DFT results

Si: silicon with 1 B and 1 C added, in charge state +1, structure c79efa was studied in r2SCAN, where its energy relative to the starting structure equals -2.45 eV.

Within PBEsol, HfO2: monoclinic HfO2 with 1 F, 3 O and 1 Si added, and 1 Hf removed, in charge state −1, structure 7dbe5e is found to have an energy relative to the starting structure of 0.40 eV.

Within r2SCAN, BN: monolayer hexagonal BN with 1 C and 1 O added, and 3 B removed, structure 771daf is found to have an energy relative to the starting structure of -1.32 eV.

In2O3: In2O3 with 1 Al, 1 N and 2 H added, and 1 In removed, in charge state −1, structure 53b12b was studied in PBEsol, where its energy relative to the starting structure equals -1.89 eV.

Al2O3: the α-Al2O3(0001) surface with 1 C, 1 F, 1 O and 1 H added, structure 200db0 was studied in r2SCAN, where its energy relative to the starting structure equals -0.89 eV.

AlN: AlN with 1 C, 2 Sc and 1 H added, and 2 Al and 1 N removed, in charge state +1, structure 7bda07 was studied in r2SCAN, where its energy relative to the starting structure equals -0.53 eV.

GaN: GaN with 1 C and 1 O added, and 1 N removed, in charge state +2, structure a098bd was studied in PBEsol, where its energy relative to the starting structure equals 0.14 eV.

InP: InP with 1 Be, 1 Mg and 2 H added, and 2 In removed, structure c8900f was studied in PBEsol, where its energy relative to the starting structure equals -0.42 eV.

Ge: the Ge(001) surface with 1 O, 2 P and 2 H added, structure 54a15d was studied in PBEsol, where its energy relative to the starting structure equals -0.25 eV.

Within PBEsol, SiC: 4H-SiC with 2 Cl and 1 H added, in charge state +2, structure 711f65 is found to have an energy relative to the starting structure of -1.19 eV.

WS2: monolayer WS2 with 3 S removed, structure 77fc03 was studied in PBEsol, where its energy relative to the starting structure equals -0.42 eV.

InAs: the InAs(110) surface with 1 O and 1 Si added, structure 1be252 was studied in PBEsol, where its energy relative to the starting structure equals -0.72 eV.

MoS2: monolayer MoS2 with 2 Mo and 1 Pd added, structure 46e734 was studied in PBEsol, where its energy relative to the starting structure equals 1.24 eV.

Within r2SCAN, SiO2: α-quartz with 1 Al and 1 H added, and 2 O and 1 Si removed, in charge state +2, structure 96ef3a is found to have an energy relative to the starting structure of -1.99 eV.